Computed values

Fe₂Co₃Ni₃ in Pmmm, #47 / DFT-PBEsol / DOS near E_F (about ±0.2 eV): 0.841 states/eV per atom / electron spin polarization in an energy window around E_F: -57.80 % / highest spin magnetic moment among all atomic sites: 2.635 Bohr magnetons
GeSiCSn in P3m1, #156 / MACE-MPA-0 (machine-learned potential) / atomic volume: 18.3 Å3/atom
TaMoS3Se in P3m1, +1% biaxial strain in the (0001) plane / PBE+D3(BJ) / a: 3.289 Å / lattice constant c: 12.16 Å / mass per unit volume: 6.590 g/cm3 / average distance from each atom to its closest neighbor: 2.463 Å / shortest Mo–X distance (X in the first shell): 2.432 Å / first-shell Mo bond distance (max.): 2.432 Å
InAlO₃ in R32, #155, -0.5% biaxial strain in the (0001) plane / DFT-PBEsol / m_e*: 0.27 mₑ
WNbSSe₃ in P3m1, #156 / optB88-vdW / DOS near E_F (about ±0.2 eV): 0.524 states/eV per atom
In3As2Sb in Cm, Cm order with 44% unlike pairs / DFT-PBEsol / heat of formation: -0.13 eV/atom
CaIn₂AsP in P6₃mc, #186 / LAK / m_e*: 0.25 mₑ
In₃O₄Br in P4/mmm, #123, at 16 GPa / DFT-PBE (remark: doubtful) / DOS near E_F (about ±0.2 eV): 0.282 states/eV per atom